{"formula": "amorphous InGaZnO4", "case": "reaction Ga-O + H2O → Ga-OH + H-O of one molecule with one Ga-O bond, at one 1.84 Å bond picked as typical, with the attacked Ga bonded to 4 O, and the leaving O to 2 Ga and 1 Zn at angles of 118° and 122° to the bond, in the product", "xc": "r2SCAN+rVV10", "remark": "a learned potential made the glass; other bonds change too; the attacked bond doesn't fully break", "Bader charge of the attacked Ga [e]": 1.90, "Bader charge of the leaving O [e]": -1.30, "Bader charge of the molecule's O [e]": -1.32, "Bader charge of the transferred H [e]": 0.64}
{"formula": "BN", "sg": "F-43m", "case": "substitutional O impurity at the N site paired with a vacancy on the B sublattice, charge 0, spin 1, about C3v symmetry, nucleus: B with 4 N at 1.52 to 1.58 Å, 1.52 Å from the atom with the most spin, mean of 6 alike", "xc": "hybrid DFT (HSE06)", "remark": "in a test radical the isotropic part was over 25% off the all-electron value", "principal ¹¹B hyperfine value (smallest in size) [MHz]": -4.39, "principal ¹¹B hyperfine value (middle in size) [MHz]": -8.30, "principal ¹¹B hyperfine value (largest in size) [MHz]": -9.05, "core-polarization part of the isotropic ¹¹B hyperfine coupling [MHz]": 0.65}
{"formula": "rutile (TiO₂)", "case": "substitutional F impurity at the O site paired with a substitutional Mg impurity at the Ti site, charge 0, spin 1/2, about C1 symmetry, nucleus: O with 1 Mg at 2.06 Å and 2 Ti at 2.06 to 2.11 Å, with the most spin", "xc": "r2SCAN on HSE06 geometries", "remark": "this charge is never the stable one", "quadrupole coupling eQVzz/h of ¹⁷O [MHz]": -13.0, "net spin on the atom (in its Voronoi cell) [electrons]": 0.799}
{"formula": "MoOCl₄ + Ga(CH₃)₃ → MoO(CH₃)Cl₃ + Ga(CH₃)₂Cl ligand-exchange transition state in the gas phase", "case": "singlet pathway", "xc": "ωB97X-D3(BJ)", "Ga-Cl distance (forming bond) [Å]": 2.25, "Ga-Cl Mayer bond order (forming bond)": 0.67}
{"formula": "O vacancy with 2 N in place of 2 O beside it near the interface of Al2O3 on Si(001)", "case": "0.2 Å into amorphous Al₂O₃ from interface 1, the upper Si(001) face against Al₂O₃", "xc": "DFT (r2SCAN)", "remark": "one site in one model; includes a wider rearrangement of the stack; not checked against measurements", "passivation reaction energy (negative if exothermic) exchanging atoms with N2 molecules and O2 molecules (Fermi level at mid-gap of Si) [eV]": 7.51}
{"formula": "amorphous In-Ga-Zn oxide (In:Ga:Zn = 2:1:1)", "case": "Ga atom (bonded to 4 O; 3.63 Å from the defect) at an O vacancy with one H 2.3 Å away (charge -1; as H on metal; the missing O was bonded to 1 In, 1 Ga and 1 Zn; the metals nearest to the vacant site are Ga at 1.6 Å, In at 1.8 Å, Zn at 2.6 Å, Zn at 2.9 Å and Ga at 3.4 Å)", "xc": "DFT (r2SCAN)", "remark": "not checked against measurements; a learned potential made the glass; metals trap two of the electrons, and in HSE06 such forms are almost never as stable as charge +1; without the cell's charged background, about 0.2 eV higher per unit of positive charge; with the core hole its sign may differ", "initial-state Ga 1s binding-energy shift (relative to its element's mean in the defect-free film) [eV]": -0.30, "initial-state Ga 1s binding-energy shift (relative to the same atom without the defect) [eV]": -0.06}
{"formula": "the aqueous cleavage of the Si-N bond of Si(OH)3-NHSiH3 (a cluster model of silicon nitride) by H3PO4", "case": "6 further explicit waters, etchant at 1 mol/L, associative path", "xc": "LC-ωPBE-D3(BJ)/SMD//B3LYP-D4", "remark": "this method missed its lab check; ωB97M-V's Si-N barriers are far below those from measured etch rates", "Gibbs energy barrier at 25 °C (largest rise from the reactants or any minimum reached first) [kJ/mol]": 38.1, "log10 of the Eyring rate per bond in s⁻¹ (25 °C, 1 mol/L of etchant)": 6.1}
{"formula": "CH₃C(CH)N* → CH₂C(CH)N* + H* on θ-CuAl₂(101) (Al/Cu-terminated)", "xc": "RPBE//rev-vdW-DF2", "remark": "the surface itself rearranges", "activation barrier from the adsorbed reactant [eV]": 1.38}
{"formula": "α-cristobalite SiO2(101) with 4.9 single silanols per nm²", "case": "band of the Si-O stretch of O bonded to Ga and Si (mixed with the Ga-O stretch of O bonded to Ga and Si; one mode per cell) at the reacting site after the step Ga-O-H* + HfCl4 → Ga-O-HfCl3* + HCl (earlier: GaMe3 binds at O-H and loses Me as CH4, then H2O replaces the grafted group's Me with OH, releasing CH4 (twice)), 1.6 nm² cell", "xc": "rev-vdW-DF2", "remark": "not checked against measurements; the product may have lower forms", "infrared intensity (per cell, field normal to the surface) [km/mol]": 230}
{"formula": "clean GaAs(001)-c(4×4)β surface", "case": "reaction NH3(g) → NH2* + H* (dissociative adsorption) at the two atoms of one dimer (bare As and bare As), dimer located midway along its block, lateral cell area 1.28 nm²", "xc": "r2SCAN+rVV10", "remark": "other bonds change too", "length of the new N-As bond in the product [Å]": 1.86, "length of the new H-As bond in the product [Å]": 1.51}
{"formula": "isolated O adatom on Rh(110)", "xc": "transition-state theory on RPBE with PBEsol's prefactor", "remark": "the same calculation in r2SCAN+rVV10 missed its lab check on barriers", "rate per path of hopping in the second easiest direction (25 °C) [s⁻¹]": 1.4, "rate per path of hopping in the second easiest direction (100 °C) [s⁻¹]": 490, "rate per path of hopping in the second easiest direction (250 °C) [s⁻¹]": 420000, "rate per path of hopping in the second easiest direction (400 °C) [s⁻¹]": 1.8e+07}
{"formula": "SiO₂ on Si₀.₅Ge₀.₅(001) with the in-plane lattice parameter of the Si₀.₅Ge₀.₅ fixed to that of Si", "case": "Si dangling bond (backed by two Si and one Ge, a centre of the Pb family) near the interface, 0.9 Å into the Si0.5Ge0.5 from interface 1, total charge 0, reaction: Si-F + H2O → Si-OH + HF", "xc": "RPBE", "remark": "one path at one site in one model; the reactants have a lower arrangement; not checked against measurements", "forward barrier [eV]": 0.76, "reaction energy (final less initial state) [eV]": -0.07}
{"formula": "a-InGaO (In:Ga = 3:1)", "case": "In atom (bonded to 6 O; 2.99 Å from the defect) at interstitial H (charge -1; as a hydroxyl; nearest metals In at 2.6 Å, In at 2.6 Å, In at 3.0 Å, In at 3.0 Å and Ga at 3.2 Å)", "xc": "HSE06 on r2SCAN geometries", "remark": "such values missed their lab check, which had only other elements; a learned potential made the glass; it may ionize in a larger cell; metals trap two of the electrons, and in HSE06 such forms are almost never as stable as charge +1; includes a lasting rearrangement of the glass", "quadrupole coupling C_Q of ¹¹⁵In [MHz]": -333}
{"formula": "O-deficient site (V_O) with added S close to the a-HfO₂/a-In₂O₃ interface", "case": "2.4 Å from interface 1 on the amorphous In₂O₃ side", "xc": "hybrid DFT (HSE06)", "remark": "one site in one model", "net spin moment (charge state +2) [μB]": 0.00, "length of the S atom's shortest bond, to O (charge state +2) [Å]": 1.632, "intrinsic atomic orbital (IAO) charge of the S atom (charge state +2) [e]": 0.29}
{"formula": "amorphous SiOC (9 at.% C, no H, modeled as Si₄₂C₁₀O₆₄)", "case": "reaction Si-C + HCl → Si-Cl + H-C of one molecule with one Si-C bond, product, representative 1.89 Å bond, attacked Si with 2 O + 2 C neighbours, leaving C with 4 Si neighbours at 84°, 103° and 112° to the bond", "xc": "r2SCAN+rVV10", "remark": "the glass is a bond-switching model; other bonds change too", "Bader charge of the attacked Si [e]": 3.02, "Bader charge of the leaving C [e]": -2.01, "Bader charge of the molecule's Cl [e]": -0.76, "Bader charge of the transferred H [e]": 0.06}
{"formula": "a-InZnO (In:Zn = 5:1)", "case": "O atom (neighbours In at 2.14 Å (which has 6 O), In at 2.21 Å (5 O), In at 2.27 Å (5 O), In at 2.36 Å (5 O); 1.92 Å from the defect) at an O vacancy (charge +2; the missing O was bonded to 2 In and 1 Zn; nearest metals In at 1.9 Å, Zn at 2.0 Å, In at 2.2 Å, In at 3.0 Å and In at 3.2 Å)", "xc": "r2SCAN with half a core hole", "remark": "such values missed their lab check; a learned potential made the glass; the structure isn't a minimum in HSE06", "shift of the onset of the O K-edge absorption (relative to the same atom without the defect) [eV]": 0.07, "shift of the centroid of the O K-edge absorption (relative to the same atom without the defect) [eV]": -0.63}